hexagonal Co3LaSi2 (P6/mmm) by r²SCAN => DOS at E_F 0.34 per eV per atom
orthorhombic Bi3Sc4Se (Cmmm) by r2SCAN+rVV10 => DOS at E_F 0.33 per eV per atom
monoclinic Sn6Au2Pd (C2/m) by r²SCAN => DOS at E_F 0.34 per eV per atom
SrPd2Bi2 (P21/m) by r2SCAN+rVV10 => DOS at E_F 0.41 per eV per atom
monoclinic Zn2Y8S (C2/m) by r²SCAN => DOS at E_F 0.55 per eV per atom
CuSn2S4 (Fd-3m) by r²SCAN => DOS at E_F 0.41 per eV per atom
monoclinic Pd8FeCr2 (C2/m) by r²SCAN => DOS at E_F 0.79 per eV per atom
monoclinic Al2Pt8Ta (C2/m) by r²SCAN => DOS at E_F 0.58 per eV per atom
tetragonal MnW4V5 (P4/mmm) by r²SCAN => DOS at E_F 0.66 per eV per atom
tetragonal Pt4NiLa2Si3 (P-4m2) by r²SCAN => DOS at E_F 0.69 per eV per atom
tetragonal Ni3La4Sb8 (P-4m2) by r2SCAN+rVV10 => DOS at E_F 0.61 per eV per atom
orthorhombic MgSb (Pnma) by r2SCAN+rVV10 => DOS at E_F 0.19 per eV per atom